Simulation summary

bare Mo(110), band of the skeletal bend at Ru bonded to six C and three Mo (one mode per cell) at the reacting site after the step Ru(dmbd)(CO)3 → Ru(dmbd)(CO)2* + CO* (dmbd = 2,3-dimethylbutadiene), 1.1 nm² cell by DFT (PBEsol) (remark: not checked against measurements; the product may have lower forms) => IR band intensity per simulation cell (electric field along the surface normal) 0.1 km/mol